Calculated properties

With ωB97M-V//r2SCAN+rVV10, we obtain for the reaction O-[C6H12BO2]* + HfCl4 → O-HfCl3* + [C6H12BO2]Cl at a full inhibitor layer of pinacolborane (bound by HBpin + H* → BC6H12O2* + H2; 3.3 per nm²), less one molecule per cell, on amorphous HfO2 with 6.7 OH/nm² (1.19 nm² cell) (remark: not checked against measurements; one patch of a glass that a learned potential made) a transition-state energy (relative to the separated reactants) of 0.21 eV, an activation barrier (from the adsorbed state) of 0.88 eV, a reaction energy (from the separated reactants to the adsorbed products) of 0.04 eV and a reaction energy (from the separated reactants to the separated products) of 0.84 eV.